Computed values

Within PW91, Pd3PtAl3Ge (R3, No. 146) (remark: doubtful: it includes the strain energy of another functional's geometry) is found to have an energy of mixing from Pd4Al3Ge and Pt4Al3Ge in the R3 structure of -14.01 meV/atom.